First-principles data

At the RPA@r2SCAN level, trigonal V3MoN2 (P3m1) shows a formation energy of -0.71 eV per atom. According to MGGAC, tetragonal YFe2Ge2 (I4/mmm) (fixed YPt2Ge2 cell) has a net magnetic moment of 1.10 μB per atom. According to HSE06+D3(BJ), monoclinic PtV2S6 (C2/m) (-1% uniaxial deformation along [010]) has a calculated band gap of 0.00 eV. At the DD-RSH-CAM level, monoclinic Na5NpO6 (C2/m) (+2.25% isotropic strain within the (100) plane) shows a calculated smallest direct gap of 5.647 eV. According to PET-OMat-S (machine-learned potential), trigonal Ni2Ag2In5Bi (P3m1) has an elastic constant C44 of 14.27 GPa, a Poisson's ratio (Hill average) of 0.389, a longitudinal speed of sound in a polycrystal of 3.071 km/s, a transverse speed of sound in a polycrystal of 1.309 km/s and an elastic Debye temperature of 157.8 K. At the r²SCAN level, Y5N (R-3m) (-1.5% uniaxial strain along [1-100]) shows a volume of 26.7 Å³ per atom. At the r²SCAN level, tetragonal LaNiCoSn2 (P4/nmm) shows a calculated band gap of 0.00 eV. According to BEEF-vdW, tetragonal Ru6CoSi7 (P4/mmm) has a formation energy of -0.58 eV per atom.